1. otherwise uncovered (110) surface of AlSb, reaction C(CH3)3* → H* + CH2C(CH3)2(g) (β-hydride elimination; the group's β H atom goes to a surface Sb atom that is bonded to its site) at two bonded surface atoms (Al-C(CH3)3 and bare Sb), slab model with a 1.61 nm² lateral cell: r2SCAN+rVV10 transition-state interatomic distance of the H–Sb bond made in the reaction 1.78 Å, transition-state interatomic distance of the C–H bond broken in the reaction 1.92 Å, transition-state interatomic distance of the Al–C bond broken in the reaction, smaller of two values 2.08 Å, transition-state interatomic distance of the Al–C bond broken in the reaction, larger of two values 2.85 Å, lower bound on ν_imag at the transition state 766 cm^-1